Computed values

- Tl2Hg2PdBr8 [C2/m]: r²SCAN+rVV10 average QTAIM charge of Tl 0.72 e, average QTAIM charge of Hg 0.71 e, average QTAIM charge of Pd 0.46 e, average QTAIM charge of Br -0.42 e
- barium indium oxide Ba4InO [I4_1/a, No. 88]: r2SCAN meta-GGA average QTAIM charge of Ba 0.99 e, average QTAIM charge of In -2.45 e, average QTAIM charge of O -1.51 e
- cobalt nickel germanide CoNi15Ge4 [P4/mmm, No. 123]: r2SCAN meta-GGA average QTAIM charge of Co 0.27 e, average QTAIM charge of Ni -0.07 e, average QTAIM charge of Ge 0.21 e
- Sr4AsSe2 [Cmcm]: r²SCAN+rVV10 average QTAIM charge of Sr 1.38 e, average QTAIM charge of As -2.09 e, average QTAIM charge of Se -1.56 e
- Mo2Fe6P3 [Pmmn]: r2SCAN meta-GGA average QTAIM charge of Mo 0.68 e, average QTAIM charge of Fe 0.27 e, average QTAIM charge of P -0.99 e
- PdAg2Al6 [Immm]: r2SCAN meta-GGA average QTAIM charge of Pd -3.60 e, average QTAIM charge of Ag -2.74 e, average QTAIM charge of Al 1.51 e
- NaMo2O2(PO4)(P2O7) [P-1, No. 2]: r²SCAN+U average QTAIM charge of Na 0.92 e, average QTAIM charge of Mo 2.72 e, average QTAIM charge of P 3.90 e, average QTAIM charge of O -1.39 e
- barium plutonium molybdenum oxide Ba3Pu2MoO9 [Pc, No. 7]: r²SCAN+U average QTAIM charge of Ba 1.58 e, average QTAIM charge of Pu 2.39 e, average QTAIM charge of Mo 2.34 e, average QTAIM charge of O -1.32 e
- La-Rh-Pt compound LaRh3Pt2 [P6/mmm, No. 191]: r2SCAN meta-GGA average QTAIM charge of La 1.71 e, average QTAIM charge of Rh -0.18 e, average QTAIM charge of Pt -0.59 e
- strontium gallium phosphide SrGa2P2 [P2_1/c, No. 14]: r2SCAN meta-GGA average QTAIM charge of Sr 1.49 e, average QTAIM charge of Ga 0.55 e, average QTAIM charge of P -1.29 e
- Rh-Cu-Al compound Rh2CuAl8 [C2/m, No. 12]: r2SCAN meta-GGA average QTAIM charge of Rh -4.21 e, average QTAIM charge of Cu -1.61 e, average QTAIM charge of Al 1.30 e
- Co4Sn5 [P21/m]: r2SCAN meta-GGA average QTAIM charge of Co -0.25 e, average QTAIM charge of Sn 0.20 e
- K8SrPo6 [I-42m, No. 121]: r²SCAN+rVV10 average QTAIM charge of K 0.77 e, average QTAIM charge of Sr 1.42 e, average QTAIM charge of Po -1.26 e
- Cu8TeS5 [F-43m, No. 216]: r2SCAN meta-GGA average QTAIM charge of Cu 0.56 e, average QTAIM charge of Te -0.33 e, average QTAIM charge of S -0.82 e
- sodium actinium plutonium sulfide Na3AcPu2S6 [C2/m, No. 12]: r2SCAN meta-GGA average QTAIM charge of Na 0.87 e, average QTAIM charge of Ac 2.04 e, average QTAIM charge of Pu 1.83 e, average QTAIM charge of S -1.38 e
- zinc tungsten nitride Zn3WN4 [I-42m, No. 121]: r2SCAN meta-GGA average QTAIM charge of Zn 1.15 e, average QTAIM charge of W 2.48 e, average QTAIM charge of N -1.49 e
- hafnium zirconium copper silicide Hf2ZrCu4Si4 [Immm, No. 71]: r2SCAN meta-GGA average QTAIM charge of Hf 1.59 e, average QTAIM charge of Zr 1.49 e, average QTAIM charge of Cu -0.42 e, average QTAIM charge of Si -0.75 e
- Mg-Fe-In compound MgFeIn4 [Pmma, No. 51]: r2SCAN meta-GGA average QTAIM charge of Mg 1.41 e, average QTAIM charge of Fe -0.42 e, average QTAIM charge of In -0.25 e
- YBiO2S [P3m1]: r2SCAN meta-GGA average QTAIM charge of Y 2.17 e, average QTAIM charge of Bi 1.82 e, average QTAIM charge of O -1.35 e, average QTAIM charge of S -1.28 e
- Zr-Ir-Pd-Zn compound ZrIrPdZn [I-4m2, No. 119]: r2SCAN meta-GGA average QTAIM charge of Zr 1.76 e, average QTAIM charge of Ir -1.33 e, average QTAIM charge of Pd -0.69 e, average QTAIM charge of Zn 0.26 e
- Y3Rh2B2N3 [I4/mmm]: r2SCAN meta-GGA average QTAIM charge of Y 1.96 e, average QTAIM charge of Rh -0.54 e, average QTAIM charge of B 0.72 e, average QTAIM charge of N -2.08 e
- Gd-Cu-Sn compound GdCuSn [P6_3mc, No. 186]: r2SCAN meta-GGA average QTAIM charge of Gd 1.48 e, average QTAIM charge of Cu -0.58 e, average QTAIM charge of Sn -0.91 e
- francium bismuth oxide FrBiO2 [C2/c, No. 15]: r²SCAN+rVV10 average QTAIM charge of Fr 0.85 e, average QTAIM charge of Bi 1.68 e, average QTAIM charge of O -1.26 e
- sodium plutonium selenide Na2PuSe3 [C2/m, No. 12]: r²SCAN+rVV10 average QTAIM charge of Na 0.86 e, average QTAIM charge of Pu 1.84 e, average QTAIM charge of Se -1.18 e